homogeneous gas reaction in which ReF6 and SiH2Cl2 swap ligands to yield ReHF5 and SiHCl2F by transition-state theory with Eckart tunneling on PW6B95-D3(BJ)//ωB97X-D3(BJ) (remark: not checked against measurements; strong spin-orbit coupling is left out) => log10(k_∞/cm³ molecule⁻¹ s⁻¹) at 100 °C -24.9, log10(k_∞/cm³ molecule⁻¹ s⁻¹) at 200 °C -22.8, log10(k_∞/cm³ molecule⁻¹ s⁻¹) at 300 °C -21.3, log10(k_∞/cm³ molecule⁻¹ s⁻¹) at 400 °C -20.3